F/Si(100)-(2×1) with F-Si-Si-F dimers, etch step (*Si)2(*SiF)Si• + NF3(g) → (*Si)2(*SiF)SiF + NF2(g) (the dangling bond taking F from NF3), supercell cross-section 1.18 nm² by r2SCAN+rVV10 -> change in the cell's outward dipole (at the transition state, from the surface before the step) 0.14 e Å, Hirshfeld charge of the reacting Si atom (at the transition state) 0.06 e, Hirshfeld charge of the reacting N atom (at the transition state) 0.22 e, Hirshfeld charge of the reacting F atom (at the transition state) -0.15 e, change in the cell's outward dipole (after the step, with any gaseous product gone, from the surface before the step) -0.12 e Å